Compound  Space group  System  Method  Remark  Result
CaMg4Rh  Pmma  -  DFT (r2SCAN)  -  unit cell dimension a 8.677 angstrom; lattice parameter b 4.244 angstrom; unit-cell parameter c 7.507 angstrom
In5N3P2  Cm  substitutional tin on the indium site (Sn_In) (site 3 of 5), 1 in 15  r²SCAN+SOC  -  electronic DOS in a window of about ±0.4 eV centered on the Fermi energy 0.070 states/eV per atom
GdNbO4  C2/c  substitutional gold on the niobium site (Au_Nb), 1 in 4  hybrid DFT (HSE06)  -  substitution energy E_sub 12.85 eV
V8O19N  P1  -  HSEsol  -  calculated largest Eg near the Fermi energy 2.286 eV; calculated E_LUMO − E_HOMO 2.286 eV; maximum spin magnetic moment on a single atom 0.584 μ_B
LaZrNO2  Pnma  P substituting for N, 1 in 8  DFT (r2SCAN)  -  unit cell dimension a 5.776 angstrom; lattice parameter b 8.720 angstrom; unit-cell parameter c 5.744 angstrom; ⟨dNN⟩ (dopant site, 4-fold coordination) 2.675 angstrom; relative change in volume per atom 2.717 %
Pt2Pd4In  C2/m  (110) surface, 10.7 Å film  PET-MAD-S 1.6 (machine-learned potential)  -  surface energy 1.78 J/m²
Ti5In4  -  (110) surface slab, about 7 Å thick, with Al for the outermost In  DFT (r2SCAN)  doubtful  electronic DOS in a window of about ±0.2 eV centered on the Fermi energy 0.802 states/eV per atom; electron spin polarization in an energy window around EF 8.02 %; maximum spin magnetic moment on a single atom 0.917 μ_B
Ba2H2BrCl3  Pm  -  DFT (r2SCAN)  -  Debye temperature (elastic) 182.5 K